Simulation summary

compound	system	functional	remark	result
amorphous indium gallium zinc oxide with an atomic ratio of In:Ga:Zn = 5:1:6	Zn atom (bonded to 4 O; 3.03 Å from the defect) at an O vacancy (charge +2; the missing O was bonded to 4 Zn; nearest metals Zn at 2.5 Å, Zn at 2.6 Å, Zn at 2.6 Å, Zn at 2.9 Å and Zn at 3.0 Å)	r²SCAN	such values missed their lab check; a learned potential made the glass	⁶⁷Zn quadrupole coupling C_Q (eQV_zz/h) 30.7 MHz; quadrupolar asymmetry parameter η$_Q$ 0.56
amorphous Ga-Zn-O with Ga:Zn = 1:2	Zn atom (bonded to 4 O; to 3 O without the defect; 3.66 Å from the defect) at an O vacancy holding two H (charge 0; as two H on metals; the missing O was bonded to 2 Ga and 1 Zn; nearest metals Zn at 1.7 Å, Ga at 2.3 Å, Ga at 2.3 Å, Zn at 3.4 Å and Ga at 3.4 Å)	LAK on r2SCAN geometries	such values missed their lab check; a learned potential made the glass; the sign means little, as η is near 1	⁶⁷Zn quadrupole coupling C_Q (eQV_zz/h) 31.5 MHz
amorphous Ga-Zn-O with Ga:Zn = 2:1	Zn atom (bonded to 5 O; to 6 O without the defect; 3.72 Å from the defect) at interstitial H (charge -1; as a hydroxyl; nearest metals Ga at 2.5 Å, Zn at 2.5 Å, Zn at 2.5 Å, Zn at 2.6 Å and Ga at 2.7 Å)	LAK on r2SCAN geometries	such values missed their lab check; a learned potential made the glass; metals trap two of the electrons; includes a lasting rearrangement of the glass	⁶⁷Zn quadrupole coupling C_Q (eQV_zz/h) 23.8 MHz
amorphous Ga-Zn oxide (Ga:Zn = 1:5)	Zn atom (with a share of the trapped electrons; neighbours O at 1.99, 2.01 and 2.13 Å; nearest metal Zn at 2.48 Å; 1.72 Å from the defect) at an O vacancy holding one H (charge -1; as H on metal; the missing O was bonded to 4 Zn; nearest metals Zn at 1.6 Å, Zn at 1.7 Å, Zn at 1.7 Å, Zn at 2.2 Å and Zn at 3.5 Å)	LAK on r2SCAN geometries	such values missed their lab check; a learned potential made the glass; metals trap two of the electrons, and in HSE06 such forms are almost never as stable as charge +1	⁶⁷Zn quadrupole coupling C_Q (eQV_zz/h) 18.8 MHz; quadrupolar asymmetry parameter η$_Q$ 0.71